Simulation summary

V2Cu3Ir3 in P-6m2, on the lattice of V2Ru3Ir3
functional: PBEsol
resistivity from phonons at 300 K (in the basal plane): 54.03 μΩ cm
resistivity from phonons at 300 K (along c): 33.06 μΩ cm
electron-phonon coupling constant λ: 0.436
electrons' mean free path at 300 K: 3.736 nm